DFT results

According to r2SCAN, Li$_2$GeAs [P$\bar{3}$m1, no. 164] has a magnetic moment of 0.00 μB per atom.

According to r2SCAN, W5CrP2 [P-4m2] has a magnetic moment of 0.00 μB per atom.

According to PBE, LaIr2P2 [C2] has a magnetic moment of 0.00 μB per atom.

According to r2SCAN, AlHTe [I$\bar{4}$, no. 82] has a magnetic moment of 0.00 μB per atom.